First-principles data

3C-SiC, Co atom occupying a Si lattice site, 3C polytype, charge -2, spin 3/2, about Td symmetry, nucleus: Si with 4 C at 1.82 to 1.90 Å, 3.07 Å from the atom with the most spin, mean of 12 alike by DFT-HSE06 => Voronoi spin population of the atom 0.014 electrons, s-projected spin magnetization within the atom's PAW sphere 0.001 electrons, p-orbital spin population in the atom's PAW sphere 0.001 electrons, d-orbital spin population in the atom's PAW sphere 0.004 electrons
monoclinic HfO2 in P21/c, Lu atom occupying a Hf lattice site adjacent to a Sn atom occupying a Hf lattice site, charge +1, spin 1, about C1 symmetry, nucleus: Hf with 7 O at 2.01 to 2.34 Å, 3.77 Å from the atom with the most spin by DD-PBE0 on HSE06 geometries => Voronoi spin population of the atom -0.016 electrons
diamond cubic Si in Fd-3m, Ga on Si's site next to interstitial Co, charge 0, spin 1, about C3v symmetry, nucleus: Si with 3 Si at 2.35 to 2.36 Å, 1 Ga at 2.45 Å and 1 Co at 2.72 Å, 2.72 Å from the atom with the most spin, mean of 3 alike by r²SCAN on HSE06 geometries => Voronoi spin population of the atom 0.010 electrons
HfZrO4 in Pc, N atom occupying an O lattice site adjacent to a Ti atom occupying a Hf lattice site, polar orthorhombic phase, Hf and Zr in alternate (001) planes, charge 0, spin 1/2, on the O site with 2 Hf and 1 Zr at a mean 2.11 Å, about C1 symmetry, nucleus: Ti with 1 N at 1.94 Å and 6 O at 2.02 to 2.32 Å, part of the defect, 1.94 Å from the atom with the most spin by DFT-HSE06 (remark: this charge is never the stable one) => Voronoi spin population of the atom -0.018 electrons, s-projected spin magnetization within the atom's PAW sphere -0.002 electrons, p-orbital spin population in the atom's PAW sphere -0.002 electrons, d-orbital spin population in the atom's PAW sphere -0.021 electrons